Simulation summary

iron at the Σ19 (116)[1-10] symmetric tilt boundary of body-centered cubic Mo (A = 0.61 nm² per solute) was studied in PBEsol (remark: only its sign in r2SCAN was checked against measurements), where its solute-induced change in the work of separation per solute atom in the Rice-Wang model, lowest-energy site on either fracture surface (negative = embrittling) equals 0.53 eV.